low-density non-crystalline InGaZnO4 (mass density 5.24 g/cm³), O atom (bonded to 1 In and 2 Zn at 1.87 to 2.02 Å), quenched structure 3, no defects | HSE06 on r2SCAN geometries (remark: such values missed their lab check; a learned potential made the glass) | C_Q(¹⁷O): 5.53 MHz